Simulation summary

We ran DFT (r2SCAN) on orthorhombic CuInHfS3 (Cmcm) and found that its volume is 20.9 Å3/atom.

When orthorhombic Ta2OsIrSi2 (Pmc21) is calculated with Meep, on r2SCAN, the dense-line contrast of the mask is 96.5 % and the reticle-induced offset in best focus between two pitches is 4.9 nm.

We ran r2SCANh on tetragonal Sr2Si(CN2)4 (I-42m) and found that its volume is 14.1 Å3/atom.

We ran r2SCAN with independent particles and HSE06's gap, at 589 nm on rutile TiO2 and found that its double refraction at 589 nm (if that is longer than the direct-gap wavelength) is 0.211 and its n at 589 nm (for ħω < direct E_g) is 2.56.

We ran DFT (r2SCAN) on trigonal Tm15H4O15F11 (P3m1) and found that its volume is 12.2 Å3/atom.

When trigonal MgPb4 (P-3m1) is calculated with r2SCAN+rVV10, the net spin moment is 0.00 μB per atom.

When orthorhombic Ag2Ru3Te6S (Pmn21) (gap: HSE06, wavelength: 365, period: 100, width: 30, height: 150) is calculated with Meep, on r2SCAN+rVV10, the WGP ER (λ = 365 nm) is 41.4 dB and the optical transmission through the wire-grid polarizer (WGP) at 365 nm is 62 %.

We ran r2SCAN+rVV10 on černýite (Cu2CdSnS4) and found that its shear modulus G is 25 GPa and its Young's modulus E is 67 GPa.

We ran DFT-PBEsol on tetragonal In3O2 (I4/mmm) and found that its crystal density is 6.95 g/cc, its formation energy with respect to competing phases is 258 meV atom⁻¹ and its density of states at the Fermi level is 0.36 per eV per atom.

We ran r2SCAN+rVV10 on orthorhombic RaZrS3 (Pnma) and found that its calculated E_gap is 1.11 eV.

When a (110)-oriented orthorhombic V2Mn5Co2Ga3 surface (Immm) is calculated with DFT (r2SCAN), the work function is 4.07 eV.

When rhombohedral LiNbWO6 (R3) is calculated with r2SCANh, the calculated lowest direct bandgap is 5.06 eV, the calculated band gap with SOC is 4.97 eV, the crystal density is 5.60 g/cc and the formation energy with respect to competing phases is 82 meV atom⁻¹.

We ran r2SCAN+rVV10 on monoclinic AgGaSi2P4 (Pc) and found that its formation energy per atom is -0.25 eV/atom.

We ran DFT (r2SCAN) on Tl2Sb2O(PO4)2 (P-1) and found that its formation energy per atom is -1.81 eV/atom.

When Mg2Cu2Be15 (R-3m) (spin-orbit: if heavy) is calculated with phonons alone in r2SCAN, at 300 K, the resistivity due to electron-phonon scattering at room temperature is 23.82 micro-ohm cm and the electron λ_mfp (300 K, r2SCAN, any SOC correction applied) is 6.4 nm.

When Ba2LaAu2Zn (P4/mmm) is calculated with DFT (r2SCAN), the net spin moment is 0.00 μB per atom.